First-principles data

PET-OMat-S (machine-learned potential) gives orthorhombic WHfSi2O8 [No. 44] (-1% biaxial strain in the (001) plane) an E(ε) − E(0) of 2.656 meV atom⁻¹ and a half-trace of the in-plane stress tensor (compression negative) of -4.196 GPa.